Simulation summary

Compound	Method	Remark	Result
the gas-phase reaction ZnCl2 + H2S → ZnCl(SH) + HCl	r2SCAN-D4//PBE0-D3(BJ)	not checked against measurements; the saddle lies below the separated products; the barrier from the reactants' complex may be much higher	one-step activation enthalpy at 298 K relative to the separated reactants 10.8 kJ mol⁻¹
gas-phase reaction VCl4 + HF → VFCl3 + HCl	ωB97M(2)//PBE0-D3(BJ)	not checked against measurements; the barrier from the reactants' complex may be much higher	one-step activation enthalpy at 298 K relative to the separated reactants 47.0 kJ mol⁻¹
the gas-phase reaction MoOCl3 + NH3 → MoOCl2(NH2) + HCl	CCSD(T)//PBE0-D3(BJ)	not checked against measurements; the barrier from the reactants' complex may be much higher	one-step activation enthalpy at 298 K relative to the separated reactants 32.8 kJ mol⁻¹
gas-phase reaction Ti(OMe)3(OiPr) → Ti(OH)(OMe)3 + propene	PBE0-D3(BJ)	not checked against measurements	HTS − H_reactants at 298 K, single step 244.4 kJ mol⁻¹; one-step activation entropy at 298 K and 1 bar -1 J/(mol K)